At the r²SCAN level, BiSe$_{2}$ (space group #12) shows an electron-phonon coupling λ with 0.1 holes per atom in r2SCAN of 0.75, a logarithmic mean energy of the phonons that couple with 0.1 holes per atom in r2SCAN of 6.4 meV, a superconducting temperature by anisotropic theory with 0.1 holes per atom in r2SCAN of 3.1 K and a superconducting temperature with 0.1 holes per atom in r2SCAN of 2.8 K. At the r²SCAN level, wurtzite-derived orthorhombic ZnSnN$_{2}$ (space group #33) shows an electron-phonon coupling λ with 0.1 holes per atom in r2SCAN of 0.14, a logarithmic mean energy of the phonons that couple with 0.1 holes per atom in r2SCAN of 25.8 meV, a superconducting temperature by anisotropic theory with 0.1 holes per atom in r2SCAN of 0.0 K and a superconducting temperature with 0.1 holes per atom in r2SCAN of 0.0 K. At the r²SCAN level, stannite-type Cu$_{2}$ZnSiTe$_{4}$ shows an electron-phonon coupling λ with 0.1 holes per atom in r2SCAN of 0.29, a logarithmic mean energy of the phonons that couple with 0.1 holes per atom in r2SCAN of 10.1 meV, a superconducting temperature by anisotropic theory with 0.1 holes per atom in r2SCAN of 0.0 K and a superconducting temperature with 0.1 holes per atom in r2SCAN of 0.0 K. At the r²SCAN level, AgBiS (space group #62) shows an electron-phonon coupling λ with 0.1 holes per atom in r2SCAN of 0.43, a logarithmic mean energy of the phonons that couple with 0.1 holes per atom in r2SCAN of 4.4 meV, a superconducting temperature by anisotropic theory with 0.1 holes per atom in r2SCAN of 0.3 K and a superconducting temperature with 0.1 holes per atom in r2SCAN of 0.3 K. According to r²SCAN, AgHg$_{2}$AlSe$_{4}$ (space group #121) has an electron-phonon coupling λ with 0.1 holes per atom in r2SCAN of 0.51, a logarithmic mean energy of the phonons that couple with 0.1 holes per atom in r2SCAN of 6.9 meV, a superconducting temperature by anisotropic theory with 0.1 holes per atom in r2SCAN of 0.9 K and a superconducting temperature with 0.1 holes per atom in r2SCAN of 0.8 K. According to r²SCAN, Ag$_{2}$CdGeTe$_{4}$ (space group #82) has an electron-phonon coupling λ with 0.1 holes per atom in r2SCAN of 0.43, a logarithmic mean energy of the phonons that couple with 0.1 holes per atom in r2SCAN of 6.1 meV, a superconducting temperature by anisotropic theory with 0.1 holes per atom in r2SCAN of 0.4 K and a superconducting temperature with 0.1 holes per atom in r2SCAN of 0.3 K. According to r²SCAN, hexagonal LiZnSb (space group P63mc) has an electron-phonon coupling λ with 0.1 holes per atom in r2SCAN of 0.27, a logarithmic mean energy of the phonons that couple with 0.1 holes per atom in r2SCAN of 14.0 meV, a superconducting temperature by anisotropic theory with 0.1 holes per atom in r2SCAN of 0.0 K and a superconducting temperature with 0.1 holes per atom in r2SCAN of 0.0 K. According to r²SCAN, In$_{3}$AlSb$_{4}$ (space group #215) has an electron-phonon coupling λ with 0.1 holes per atom in r2SCAN of 0.32, a logarithmic mean energy of the phonons that couple with 0.1 holes per atom in r2SCAN of 9.7 meV, a superconducting temperature by anisotropic theory with 0.1 holes per atom in r2SCAN of 0.0 K and a superconducting temperature with 0.1 holes per atom in r2SCAN of 0.0 K. According to r²SCAN, Cu$_{2}$CdGeSe$_{2}$S$_{2}$ (space group #5) has an electron-phonon coupling λ with 0.1 holes per atom in r2SCAN of 0.28, a logarithmic mean energy of the phonons that couple with 0.1 holes per atom in r2SCAN of 12.5 meV, a superconducting temperature by anisotropic theory with 0.1 holes per atom in r2SCAN of 0.0 K and a superconducting temperature with 0.1 holes per atom in r2SCAN of 0.0 K. At the r²SCAN level, Hg2ZnTe3 (space group Cc) shows an electron-phonon coupling λ with 0.1 holes per atom in r2SCAN of 0.24, a logarithmic mean energy of the phonons that couple with 0.1 holes per atom in r2SCAN of 5.8 meV, a superconducting temperature by anisotropic theory with 0.1 holes per atom in r2SCAN of 0.0 K and a superconducting temperature with 0.1 holes per atom in r2SCAN of 0.0 K. According to r²SCAN, chalcopyrite AgGaSe$_{2}$ has an electron-phonon coupling λ with 0.1 holes per atom in r2SCAN of 0.37, a logarithmic mean energy of the phonons that couple with 0.1 holes per atom in r2SCAN of 8.9 meV, a superconducting temperature by anisotropic theory with 0.1 holes per atom in r2SCAN of 0.2 K and a superconducting temperature with 0.1 holes per atom in r2SCAN of 0.2 K. At the r²SCAN level, CaZn$_{3}$Te$_{4}$ (space group #121) shows an electron-phonon coupling λ with 0.1 holes per atom in r2SCAN of 0.99, a logarithmic mean energy of the phonons that couple with 0.1 holes per atom in r2SCAN of 3.8 meV, a superconducting temperature by anisotropic theory with 0.1 holes per atom in r2SCAN of 2.8 K and a superconducting temperature with 0.1 holes per atom in r2SCAN of 2.8 K. According to r²SCAN, La$_{3}$Au$_{3}$Sb$_{4}$ (space group #220) has an electron-phonon coupling λ with 0.1 holes per atom in r2SCAN of 0.84, a logarithmic mean energy of the phonons that couple with 0.1 holes per atom in r2SCAN of 10.2 meV, a superconducting temperature by anisotropic theory with 0.1 holes per atom in r2SCAN of 6.1 K and a superconducting temperature with 0.1 holes per atom in r2SCAN of 6.1 K. According to r²SCAN, Ga2Te3 (space group Cc) (remark: the doped crystal may be unstable) has an electron-phonon coupling λ with 0.1 holes per atom in r2SCAN of 0.59, a logarithmic mean energy of the phonons that couple with 0.1 holes per atom in r2SCAN of 4.2 meV, a superconducting temperature by anisotropic theory with 0.1 holes per atom in r2SCAN of 1.1 K and a superconducting temperature with 0.1 holes per atom in r2SCAN of 1.0 K. At the r²SCAN level, Mg$_{2}$Si (space group #225) shows an electron-phonon coupling λ with 0.1 holes per atom in r2SCAN of 0.20, a logarithmic mean energy of the phonons that couple with 0.1 holes per atom in r2SCAN of 25.3 meV, a superconducting temperature by anisotropic theory with 0.1 holes per atom in r2SCAN of 0.0 K and a superconducting temperature with 0.1 holes per atom in r2SCAN of 0.0 K. At the r²SCAN level, HgCd3Se4 (space group P-43m) shows an electron-phonon coupling λ with 0.1 holes per atom in r2SCAN of 0.21, a logarithmic mean energy of the phonons that couple with 0.1 holes per atom in r2SCAN of 6.4 meV, a superconducting temperature by anisotropic theory with 0.1 holes per atom in r2SCAN of 0.0 K and a superconducting temperature with 0.1 holes per atom in r2SCAN of 0.0 K. According to r²SCAN, AgZnInSe$_{3}$ (space group #8) has an electron-phonon coupling λ with 0.1 holes per atom in r2SCAN of 0.16, a logarithmic mean energy of the phonons that couple with 0.1 holes per atom in r2SCAN of 7.6 meV, a superconducting temperature by anisotropic theory with 0.1 holes per atom in r2SCAN of 0.0 K and a superconducting temperature with 0.1 holes per atom in r2SCAN of 0.0 K. According to r²SCAN, Mg$_{2}$ZnTe$_{3}$ (space group #9) has an electron-phonon coupling λ with 0.1 holes per atom in r2SCAN of 0.48, a logarithmic mean energy of the phonons that couple with 0.1 holes per atom in r2SCAN of 6.0 meV, a superconducting temperature by anisotropic theory with 0.1 holes per atom in r2SCAN of 0.5 K and a superconducting temperature with 0.1 holes per atom in r2SCAN of 0.5 K. At the r²SCAN level, SbAsTeSe2 (space group R3m) shows an electron-phonon coupling λ with 0.1 holes per atom in r2SCAN of 0.91, a logarithmic mean energy of the phonons that couple with 0.1 holes per atom in r2SCAN of 8.0 meV, a superconducting temperature by anisotropic theory with 0.1 holes per atom in r2SCAN of 5.7 K and a superconducting temperature with 0.1 holes per atom in r2SCAN of 5.6 K. According to r²SCAN, Ag$_{2}$BeSnSe$_{4}$ (space group #121) has an electron-phonon coupling λ with 0.1 holes per atom in r2SCAN of 0.32, a logarithmic mean energy of the phonons that couple with 0.1 holes per atom in r2SCAN of 9.8 meV, a superconducting temperature by anisotropic theory with 0.1 holes per atom in r2SCAN of 0.0 K and a superconducting temperature with 0.1 holes per atom in r2SCAN of 0.0 K. According to r²SCAN, icosahedral boron arsenide (B$_{6}$As) has an electron-phonon coupling λ with 0.1 holes per atom in r2SCAN of 0.85, a logarithmic mean energy of the phonons that couple with 0.1 holes per atom in r2SCAN of 57.1 meV, a superconducting temperature by anisotropic theory with 0.1 holes per atom in r2SCAN of 36.3 K and a superconducting temperature with 0.1 holes per atom in r2SCAN of 34.8 K. At the r²SCAN level, CsYZnTe3 (space group Cmcm) shows an electron-phonon coupling λ with 0.1 holes per atom in r2SCAN of 0.30, a logarithmic mean energy of the phonons that couple with 0.1 holes per atom in r2SCAN of 5.9 meV, a superconducting temperature by anisotropic theory with 0.1 holes per atom in r2SCAN of 0.0 K and a superconducting temperature with 0.1 holes per atom in r2SCAN of 0.0 K. At the r²SCAN level, In$_{3}$AlAs$_{4}$ (space group #215) shows an electron-phonon coupling λ with 0.1 holes per atom in r2SCAN of 0.32, a logarithmic mean energy of the phonons that couple with 0.1 holes per atom in r2SCAN of 12.3 meV, a superconducting temperature by anisotropic theory with 0.1 holes per atom in r2SCAN of 0.0 K and a superconducting temperature with 0.1 holes per atom in r2SCAN of 0.0 K. At the r²SCAN level, HgZn$_{2}$Te$_{3}$ (space group #9) shows an electron-phonon coupling λ with 0.1 holes per atom in r2SCAN of 0.25, a logarithmic mean energy of the phonons that couple with 0.1 holes per atom in r2SCAN of 7.4 meV, a superconducting temperature by anisotropic theory with 0.1 holes per atom in r2SCAN of 0.0 K and a superconducting temperature with 0.1 holes per atom in r2SCAN of 0.0 K.